{"compound": "CsLiGeF6", "space_group": "P312", "method": "optB88-vdW", "remark": "without LO-TO splitting", "highest phonon wavenumber at q = 0 (without LO–TO splitting) [cm-1]": 562}
{"compound": "ordered Sc0.25Ga0.5Al0.25N", "space_group": "I-4", "method": "GGA-PBEsol", "remark": "without LO-TO splitting", "highest phonon wavenumber at q = 0 (without LO–TO splitting) [cm-1]": 659}
{"compound": "VF5", "space_group": "Cc", "system": "at 0.5 GPa", "method": "rVV10", "remark": "without LO-TO splitting", "highest phonon wavenumber at q = 0 (without LO–TO splitting) [cm-1]": 798}
{"compound": "Ag3Cu", "space_group": "I4/mmm", "method": "LDA", "remark": "without LO-TO splitting", "highest phonon wavenumber at q = 0 (without LO–TO splitting) [cm-1]": 225}
{"compound": "CsRbAuBi", "space_group": "Ama2", "method": "r²SCAN", "remark": "without LO-TO splitting", "highest phonon wavenumber at q = 0 (without LO–TO splitting) [cm-1]": 146}
{"compound": "Au4Al3", "space_group": "I4/mmm", "method": "SevenNet-0 (machine-learned potential)", "remark": "without LO-TO splitting", "highest phonon wavenumber at q = 0 (without LO–TO splitting) [cm-1]": 308}
{"compound": "LaPt4Al3", "space_group": "R-3m", "system": "+2.25% biaxial strain in the (11-20) plane, other dimensions held", "method": "r²SCAN", "remark": "without LO-TO splitting", "highest phonon wavenumber at q = 0 (without LO–TO splitting) [cm-1]": 329}
{"compound": "Pd3Au", "space_group": "I4/mmm", "system": "at 8 GPa", "method": "r²SCAN", "remark": "without LO-TO splitting", "highest phonon wavenumber at q = 0 (without LO–TO splitting) [cm-1]": 222}
{"compound": "Na3LuBr6", "space_group": "R3", "system": "at the lattice parameters of Na3LuCl6", "method": "r²SCAN", "remark": "without LO-TO splitting", "highest phonon wavenumber at q = 0 (without LO–TO splitting) [cm-1]": 235}
{"compound": "Co2NbSi2", "space_group": "I4/mmm", "system": "+2.4% (100) biaxial strain", "method": "SevenNet-l3i5 (machine-learned potential)", "remark": "without LO-TO splitting", "highest phonon wavenumber at q = 0 (without LO–TO splitting) [cm-1]": 547}
{"compound": "Ti3S3Se2Te", "space_group": "R3", "method": "r2SCAN+D3(BJ)", "remark": "without LO-TO splitting", "highest phonon wavenumber at q = 0 (without LO–TO splitting) [cm-1]": 362}
{"compound": "Al5P3Bi2", "space_group": "R3m", "system": "at the lattice parameters of Al5P3Sb2", "method": "PET-OMat-S (machine-learned potential)", "remark": "without LO-TO splitting", "highest phonon wavenumber at q = 0 (without LO–TO splitting) [cm-1]": 439}
{"compound": "Ga5C3N", "space_group": "P63mc", "system": "at the lattice parameters of Al5C3N", "method": "GGA-PBEsol", "remark": "without LO-TO splitting", "highest phonon wavenumber at q = 0 (without LO–TO splitting) [cm-1]": 793}
{"compound": "LaSc2Mg3", "space_group": "P4/mmm", "method": "PET-OMat-S (machine-learned potential)", "remark": "doubtful: it relaxed to a cell whose proportions differ from the given one's by over 8%; without LO-TO splitting", "highest phonon wavenumber at q = 0 (without LO–TO splitting) [cm-1]": 247}
{"compound": "Ag3PS4", "space_group": "P-43m", "system": "+0.5% (111) biaxial strain", "method": "GGA-PBEsol", "remark": "without LO-TO splitting", "highest phonon wavenumber at q = 0 (without LO–TO splitting) [cm-1]": 462}
{"compound": "η-Ti3N2", "system": "at 15 GPa", "method": "GFN1-xTB (tight binding)", "remark": "without LO-TO splitting", "highest phonon wavenumber at q = 0 (without LO–TO splitting) [cm-1]": 461}
{"compound": "CaSc2Se4", "space_group": "I422", "method": "LDA", "remark": "without LO-TO splitting", "highest phonon wavenumber at q = 0 (without LO–TO splitting) [cm-1]": 322}
{"compound": "CaNi2Si", "space_group": "Pmmn", "method": "GGA-PBEsol", "remark": "without LO-TO splitting", "highest phonon wavenumber at q = 0 (without LO–TO splitting) [cm-1]": 418}
{"compound": "AgAl7", "space_group": "P4/mmm", "method": "GGA-PBEsol", "remark": "without LO-TO splitting", "highest phonon wavenumber at q = 0 (without LO–TO splitting) [cm-1]": 311}
{"compound": "rutile-type TaO2", "method": "r²SCAN", "remark": "doubtful; without LO-TO splitting", "highest phonon wavenumber at q = 0 (without LO–TO splitting) [cm-1]": 707}
{"compound": "CoAl2", "space_group": "Fm-3m", "method": "HSE06", "remark": "without LO-TO splitting", "highest phonon wavenumber at q = 0 (without LO–TO splitting) [cm-1]": 334}
{"compound": "RbAgNa2SeS", "space_group": "Imm2", "method": "HSE06", "remark": "without LO-TO splitting", "highest phonon wavenumber at q = 0 (without LO–TO splitting) [cm-1]": 257}
{"compound": "GaAlB2N4", "space_group": "R3m", "method": "PET-MAD-S 1.6 (machine-learned potential)", "remark": "without LO-TO splitting", "highest phonon wavenumber at q = 0 (without LO–TO splitting) [cm-1]": 1204}
{"compound": "Gd2MnFe2", "space_group": "Immm", "system": "at 5 GPa", "method": "PET-OMat-S (machine-learned potential)", "remark": "without LO-TO splitting", "highest phonon wavenumber at q = 0 (without LO–TO splitting) [cm-1]": 226}